{"formula": "amorphous Si3N4 with surface densities of 4.3 NH2 and 4.3 NH per nm²", "case": "reaction NH2* + AcOH → OAc* + NH3 (AcOH = acetic acid), supercell area 1.16 nm², p_gas = 10 Pa", "xc": "transition-state theory on HSE06-D3(BJ)//r²SCAN+rVV10", "remark": "r2SCAN+rVV10 missed its lab check on sticking probabilities; an unconfirmed saddle; its edge-sharing tetrahedra may be unusually reactive; one patch of a glass that a learned potential made; the slab has a lower form; with estimated vibrations", "Arrhenius activation energy of the reaction from the adsorbed state (250 °C) [eV]": 0.89, "log10 of the rate constant of the reaction from the adsorbed state in s⁻¹ (250 °C)": 4.7, "log10 of the reverse rate constant in s⁻¹ (250 °C)": 4.8, "log10 of the reaction probability per collision (250 °C)": -4.1}
{"formula": "amorphous SiO2 with 4.1 OH/nm²", "case": "reaction [CH3O3S]* + MoCl5 → Cl* + [CH3O3S]MoCl4 at a full inhibitor layer of methanesulfonic acid (bound by MeSO3H + OH* → CH3SO3* + H2O; 3.4 per nm²), supercell area 1.45 nm², p_gas = 10 Pa", "xc": "transition-state theory on r²SCAN+rVV10", "remark": "not checked against measurements; a structure isn't fully relaxed; from a constrained structure, not a true saddle; one patch of a glass that a learned potential made; the slab has a lower form; with estimated vibrations", "Arrhenius activation energy of the reaction from the adsorbed state (400 °C) [eV]": 1.22, "log10 of the prefactor of the reaction from the adsorbed state in s⁻¹ (400 °C)": 13.2, "log10 of the rate constant of the reaction from the adsorbed state in s⁻¹ (400 °C)": 4.0, "log10 of the reverse rate constant in s⁻¹ (400 °C)": 6.2, "log10 of the reaction probability per collision (400 °C)": -8.2}
{"formula": "bare Ru(0001)", "case": "reaction PhSH → SPh* + H* (by S-H scission; PhSH = benzenethiol), 1.01 nm² cell, gas at 10 Pa", "xc": "transition-state theory on rev-vdW-DF2//r²SCAN+rVV10", "remark": "this method missed its lab check on sticking probabilities; the saddle may be that of another motion", "Arrhenius activation energy of the reaction from the adsorbed state (250 °C) [eV]": 0.19, "log10 of the rate constant of the reaction from the adsorbed state in s⁻¹ (250 °C)": 10.7, "log10 of the reverse rate constant in s⁻¹ (250 °C)": -2.1, "log10 of the reaction probability per collision (250 °C)": 0.0}
{"formula": "bare TiN(100)", "case": "reaction [C3H7O]* + Ru(EtCp)2 → EtCp* + [C3H7O]Ru(EtCp) (Ru(EtCp)2 = bis(ethylcyclopentadienyl)ruthenium) at a full inhibitor layer of isopropanol (bound by iPrOH → C3H7O* + ½ H2; 5.0 per nm²), 1.78 nm² cell, gas at 10 Pa", "xc": "transition-state theory on r²SCAN+rVV10", "remark": "not checked against measurements; from a constrained structure, not a true saddle; its electronic state is in doubt; with estimated vibrations", "Arrhenius activation energy of the reaction from the adsorbed state (250 °C) [eV]": 8.73, "log10 of the prefactor of the reaction from the adsorbed state in s⁻¹ (250 °C)": 13.5, "log10 of the rate constant of the reaction from the adsorbed state in s⁻¹ (250 °C)": -70.6}